First-principles data

* LiInCl4 in No. 13: HSE06 theoretical minimum vertical gap between the valence and conduction bands 4.43 eV
* KHBr2 in I4/mcm: r²SCAN+rVV10 theoretical minimum vertical gap between the valence and conduction bands 5.25 eV
* KNbMoO6 in P1: HSE06 theoretical minimum vertical gap between the valence and conduction bands 3.53 eV
* K2Zn3SiAs4 in No. 21: HSE06 theoretical minimum vertical gap between the valence and conduction bands 0.97 eV
* ZrV2O6F2 in C2/m: HSE06 theoretical minimum vertical gap between the valence and conduction bands 4.21 eV
* RbK2Si3B2O10Cl in No. 1: r²SCAN theoretical minimum vertical gap between the valence and conduction bands 5.83 eV
* KLi2F3 in No. 139: HSE06 theoretical minimum vertical gap between the valence and conduction bands 9.74 eV
* SiCN in No. 60: HSE06 theoretical minimum vertical gap between the valence and conduction bands 1.88 eV